1. Sr2CuAuIn4 [Amm2]: MACE-MPA-0 (machine-learned potential) (remark: without LO-TO splitting) top zone-centre optical mode 130 1/cm